First-principles data

Calculations on Sr₃MnFeO₇ (Cmmm, no. 65) with HSE12s yield a magnetic moment of 0.58 μB/atom.
Calculations on Gd₂CN₂O₂ (P3̄m1, no. 164) (under biaxial strain of -0.75% in the (0001) plane) with PBEsol yield a magnetic moment of 2.00 μB/atom.
Calculations on Gd₂CuO₄ (I4/mmm, no. 139) with N12 yield a magnetic moment of 2.00 μB/atom.
With PET-OMAD-S (machine-learned potential), we obtain for OsIn3 (P42/mnm) a lowest ω_opt(Γ) (< 0 if imaginary) of 52.58 cm^-1.